1. OH-terminated α-cristobalite SiO2(101) with 4.9 single Si-OH groups per nm², band of the antisymmetric N-C stretch of CH3 bonded to N (mixed with the rock of CH3 bonded to N; the lower in wavenumber of 2 such; one mode per cell) at the reacting site after the step O-SiMe3* + ZrCp(NMe2)3 → O-Zr(C5H5)(NMe2)2* + SiMe3(NMe2) (earlier: SiMe3(NMe2) binds at O-H and loses NMe2 as HNMe2), cell area 1.6 nm²: rev-vdW-DF2 (remark: the product may have lower forms) average bond length for the stretching mode 1.466 angstrom